1. Na2O10Te2U [C2/m], holes: r2SCAN+SOC (remark: The holes are so heavy that they may hop rather than move in bands, which the calculation assumes) Seebeck coefficient at 900 K (doping 1e+18 per cm³) 845 μV/K, Seebeck coefficient at 900 K (doping 1e+19 per cm³) 646 μV/K, Seebeck coefficient at 900 K (doping 1e+20 per cm³) 448 μV/K, Seebeck coefficient at 900 K (doping 1e+21 per cm³) 250 μV/K
2. NNiOSc [P4/mmm], at 300 K: r2SCAN frequency below which heat is carried (50%) 72 cm-1, frequency below which heat is carried (90%) 311 cm-1
3. MoO3 [Pc], at 300 K: r2SCAN lattice thermal conductivity within one 100 nm grain (a) 3.5 W/(m K), lattice thermal conductivity within one 100 nm grain (b) 4.5 W/(m K), lattice thermal conductivity within one 100 nm grain (c) 4.1 W/(m K)
4. KCdAs [P4/nmm]: r2SCAN+rVV10 mean on site force constant (K) 33 N/m, mean on site force constant (Cd) 68 N/m, mean on site force constant (As) 82 N/m
5. ordered Mg0.5Cd0.5Se [Cm], holes: HSE06+SOC Seebeck coefficient at 900 K (doping 1e+18 per cm³) 702 μV/K, Seebeck coefficient at 900 K (doping 1e+19 per cm³) 504 μV/K, Seebeck coefficient at 900 K (doping 1e+20 per cm³) 309 μV/K, Seebeck coefficient at 900 K (doping 1e+21 per cm³) 136 μV/K
6. Cr2O7Tl2 [P-1]: r2SCAN static dielectric constant 13.5
7. marcasite-type OsP2 [Pnnm]: r2SCAN static dielectric constant 27.5
8. MnRh2Se2Te2 [C2/m], at 600 K: r2SCAN frequency below which heat is carried (50%) 52 cm-1, frequency below which heat is carried (90%) 108 cm-1